DFT results

When Cs$_{3}$SrInPb$_{3}$ (space group #36) is calculated with r2SCAN, the atomic volume is 48.1 Å^3/atom. When Cs$_{2}$NiO$_{2}$ (space group #139) is calculated with r2SCAN, the atomic volume is 26.3 Å^3/atom. When TaBe2 (space group P6/mmm) is calculated with r2SCAN, the ρ$_{calc}$ is 9.70 g/cm³, the formation energy with respect to competing phases is 21 meV atom⁻¹, the cohesive energy is 5.41 eV/atom and the density of states at the Fermi level is 0.30 per eV per atom. Experiment gives TaBe2 (Fd-3m) a density of 8.95 g/cm³. When barium monoferrite (BaFe$_{2}$O$_{4}$) (space group #82) is calculated with r²SCAN+U, the magnetic moment is 0.00 μB per atom.